| compound | symmetry | case | theory | nearest-neighbour distance d_NN of Er (neighbour: S), charge -1 [Å] | Er displacement from the ideal lattice site, charge state -1 [Å] | nearest-neighbour distance d_NN of Er (neighbour: S), charge -2 [Å] | Er displacement from the ideal lattice site, charge state -2 [Å] | nearest-neighbour distance d_NN of Er (neighbour: S), charge -3 [Å] | Er displacement from the ideal lattice site, charge state -3 [Å] |
|---|---|---|---|---|---|---|---|---|---|
| tungstenite (tungsten disulfide) | P63/mmc, #194 | erbium at the tungsten position (Er_W) | DD-RSH-CAM | 2.56 | 0.02 | 2.56 | 0.01 | 2.56 | 0.01 |